Calculated properties

Compound & Space group & Case & Functional & Result \\
\hline
hexagonal Ga$_2$Cs$_3$Sb$_3$ & P$\bar{6}$2m & element: Ga & r²SCAN+rVV10 & principal EFG component V$_{zz}$ at Ga 14.66 10²¹ V/m²; field-gradient asymmetry (V$_{xx}$ − V$_{yy}$)/V$_{zz}$ at the Ga nucleus 0.00; ⁶⁹Ga quadrupole coupling constant 60.63 MHz; ⁶⁹Ga NQR frequency 30.31 MHz \\
Cs3AgZnGaSb3 & P-6 & - & r2SCAN & principal EFG component V$_{zz}$ at Ga 13.88 10²¹ V/m²; field-gradient asymmetry (V$_{xx}$ − V$_{yy}$)/V$_{zz}$ at the Ga nucleus 0.00; ⁶⁹Ga NQR frequency 28.70 MHz; ⁶⁹Ga quadrupole coupling constant 57.39 MHz \\
Cs6GaSb3 & P63/mmc & - & r2SCAN & principal EFG component V$_{zz}$ at Ga 13.37 10²¹ V/m²; field-gradient asymmetry (V$_{xx}$ − V$_{yy}$)/V$_{zz}$ at the Ga nucleus 0.00; ⁶⁹Ga NQR frequency 27.64 MHz; ⁶⁹Ga quadrupole coupling constant 55.28 MHz \\